Simulation summary

| formula | space group | theory | wavelength of the reflectance dip [nm] | R at the reflectance dip [%] |
|---|---|---|---|---|
| Mo4BeB3 | Pmm2 | DFT-r2SCAN | 400 | 44 |
| La6SbTe3S2 | C2/m | r²SCAN+rVV10 | 660 | 13 |